WTa$_{2}$Zr$_{2}$C$_{5}$(100) surface (C2/m, monoclinic), 13.8 Å film
functional: r2SCAN+SOC
density of states within about 0.2 eV of the Fermi energy: 0.277 states/eV per atom

Mo$_{3}$Ti(010) surface (Cmmm, orthorhombic), 11.2 Å film
functional: DFT (PBEsol)
density of states within about 0.2 eV of the Fermi energy: 1.038 states/eV per atom

ordered In$_{0.75}$Al$_{0.25}$Sb(100) surface (C2/m, monoclinic), 14.0 Å film
functional: hybrid DFT (HSE06)
remark: doubtful
density of states within about 0.2 eV of the Fermi energy: 0.324 states/eV per atom

MgAg3 (P63/mmc), (0001) surface, 9.5 Å film
functional: DFT (r2SCAN)
remark: doubtful
density of states within about 0.2 eV of the Fermi energy: 0.330 states/eV per atom

ScPdCuSn (F-43m)
functional: hybrid DFT (HSE06)
density of states within about 0.2 eV of the Fermi energy: 0.260 states/eV per atom
⟨v$_{F}$⟩: 6.394 10⁵ m/s

HfTiVSe6 (Cm), sheet, 2 layers
functional: r2SCAN+D3(BJ)
density of states within about 0.2 eV of the Fermi energy: 0.347 states/eV per atom
spin polarisation near the Fermi level: 68.33 %
maximum spin magnetic moment on a single atom: 1.433 Bohr magnetons

Ga$_{4}$IrCa(001) surface (Pmma, orthorhombic), 13.8 Å film
functional: hybrid DFT (HSE06)
density of states within about 0.2 eV of the Fermi energy: 0.356 states/eV per atom

GaZnNb(100) surface (P4/nmm, tetragonal), 5.5 Å film
functional: r2SCAN+SOC
remark: doubtful
density of states within about 0.2 eV of the Fermi energy: 0.601 states/eV per atom

CaYPt4In2 (P-6m2), (11-20) surface, 11.3 Å film
functional: DFT (PBEsol)
remark: doubtful
density of states within about 0.2 eV of the Fermi energy: 0.392 states/eV per atom

ZnRh$_{4}$Zr$_{2}$Sc (R$\bar{3}$m, rhombohedral)
functional: r2SCAN+SOC
density of states within about 0.2 eV of the Fermi energy: 0.585 states/eV per atom

Co3Si (I4/mcm), (101) surface, 6.0 Å film
functional: hybrid DFT (HSE06)
density of states within about 0.2 eV of the Fermi energy: 0.173 states/eV per atom
spin polarisation near the Fermi level: 26.33 %
maximum spin magnetic moment on a single atom: 2.063 Bohr magnetons

BaCaZn (C2/m)
functional: DFT (LDA)
density of states within about 0.2 eV of the Fermi energy: 1.115 states/eV per atom